We ran rev-vdW-DF2 on the reaction Cu(cyclo[CCHCHCHCH])(P(CH3)3)* → Cu(P(CH3)3)* + cyclo[CCHCHCHCH]* on Al/Cu-terminated θ-CuAl2(101) and found that its dTS(Cu-C), breaking bond is 2.96 angstrom, its imaginary frequency of the transition state (magnitude, rigid slab) is 43 cm⁻¹, its Bader charge on the adsorbate in the transition state (net) is -1.18 e and its zero-point vibrational energy correction to the forward reaction barrier is -0.01 eV.